First-principles data

| formula | case | functional | Bader charge of the Li atom [e] | sum of the Bader charges of the ligands [e] | outward displacement Δz of the lithium atom [Å] | smallest bond length linking the lithium atom to the surface [Å] | CN of Li to the surface (remaining bonds, excluding ligands) |
|---|---|---|---|---|---|---|---|
| LiF(100) slab | top Li atom (originally bonded to 5 F) carrying 1 NH3, 1.18 nm² slab cell | r2SCAN+rVV10 | 0.91 | 0.01 | 0.24 | 1.99 | 5 |